First-principles data

amorphous SiO2 surface bearing 4.1 OH groups per nm², reaction O-H* + AlMe2(OiPr) → O-AlMe2* + iPrOH (AlMe2(OiPr) = isopropoxodimethylaluminium) at a full inhibitor layer of bis(dimethylamino)dimethylsilane (bound by SiMe2(NMe2)2 + H* → SiC4H12N* + C2H7N; 2.1 per nm²), less one molecule per cell,, 1.45 nm² supercell
functional: ωB97M-V//r2SCAN+rVV10
remark: not checked against measurements; one patch of a glass that a learned potential made; the reference layer relaxed to a lower form; the slab has a lower form
transition-state energy (relative to the separated reactants): -0.84 eV
activation barrier (from the adsorbed state): 0.75 eV
reaction energy (from the separated reactants to the adsorbed products): -1.81 eV
reaction energy (from the separated reactants to the separated products): -0.38 eV

amorphous Si3N4 with surface densities of 4.3 NH2 and 4.3 NH per nm², pyridine adsorbed, 1.16 nm² supercell
functional: r2SCAN+rVV10
remark: one patch of a glass that a learned potential made; the slab has a lower form
shortest distance from the molecule's N to the surface's Si: 2.22 Å
net Bader charge of the adsorbed molecule: 0.00 e

loss of CO from gas-phase IrI(CO)2⁺ to form IrI(CO)⁺
functional: ωB97M-V//ωB97X-D3(BJ)
remark: not checked against measurements
dissociation energy at 0 K: 2.09 eV

Σ5 (310)[001] symmetric tilt grain boundary in fcc Ag, pulled along its normal at 0 K with the lateral lattice held, 40-site bicrystal 4.1 Å across at its narrowest with boundaries 13 Å apart, 450 eV cutoff, strain counted from the clean bicrystal's length
functional: r2SCAN
distance between the Ag-Ag neighbours that the load stretches most (at 0% strain): 3.34 Å
radius of the largest void, to the nearest nucleus (at 0% strain): 2.3 Å

transition state in the aqueous oxidation of the Si-Si bond of SiH(GeH3)2-SiH3 (a cluster model of SiGe) by H2O2, 3 further explicit waters, etchant at 1 mol/L, one-step oxidation; at this point: 2 Si-O bonds form, Si-Si breaks, O-O breaks and 4 H transfers
functional: B3LYP-D4/C-PCM
Si-Si distance (bond to the leaving group): 2.449 Å
magnitude of the imaginary frequency: 490 cm-1
Si-O distance (forming bond): 2.568 Å
angle between the forming bond and the bond to the leaving group: 43 degrees

isolated system of one neutral rubidium atom and one neutral silver atom, putative electronic ground state
functional: scalar-relativistic r2SCAN
energy of the next electron configuration found above the lowest (0.8 Å apart): 0.52 eV

bare α-Al2O3(0001), C atom (bonded to 3 C and Pt) of intact adsorbed Pt(MeCp)Me3, coverage 0.73 per nm²
functional: r2SCAN ΔSCF on r2SCAN+rVV10 geometries
remark: its lab check passed, but had no case like this
core-level C 1s binding energy (from the vacuum level of the adsorbate-free surface, calibrated to one measured line): 290.61 eV

wurtzite Al0.83Sc0.17N doped with 2.08% La on the cation sites, relaxed lattice parameters and positions (zero stress), one Al39Sc8LaN48 SQS, no configurational averaging
functional: r2SCAN
longitudinal sound speed along c at open circuit: 9.60 km/s